Crystal; Symmetry; Case; Theory; Result
intermetallic MgYIr2Ga2; P-3m1; (0001) plane strained biaxially by +2%; DFT (PBEsol); "DOS near E_F (about ±0.2 eV) 0.309 states/eV per atom; strain energy E_s 11.25 meV atom⁻¹; mean in-plane normal stress in the tension-positive convention 5.260 GPa"
intermetallic Ti2Rh; I4/mmm; -; mBEEF; "DOS near E_F (about ±0.2 eV) 0.426 states/eV per atom; mean magnitude of the group velocity on the Fermi surface 4.306 10⁵ m/s"
ordered GeS0.5Se0.5; I-42d; -; TASK; DOS near E_F (about ±0.2 eV) 0.314 states/eV per atom
lanthanum hafnium germanide (LaHfGe); P4/nmm; -; DFT (PBEsol); "DOS near E_F (about ±0.2 eV) 1.234 states/eV per atom; stiffness matrix element C11 108.9 GPa; stiffness matrix element C12 63.56 GPa; stiffness matrix element C13 48.81 GPa; stiffness matrix element C33 105.0 GPa; stiffness matrix element C44 -3.26 GPa"
yttrium nickel mercury germanide (YNiHgGe2); I-4m2; -; optB86b-vdW; DOS near E_F (about ±0.2 eV) 0.276 states/eV per atom
Nb2Pt; I4/mcm; on the lattice of Nb2Co; HSE06 hybrid DFT; DOS near E_F (about ±0.2 eV) 0.716 states/eV per atom
niobium zirconium tin selenide (NbZrSnSe6); R3; -; r2SCAN+rVV10; DOS near E_F (about ±0.2 eV) 0.287 states/eV per atom
barium ruthenium rhodium germanide (Ba2RuRhGe2); P-4m2; -; revTPSS; DOS near E_F (about ±0.2 eV) 0.598 states/eV per atom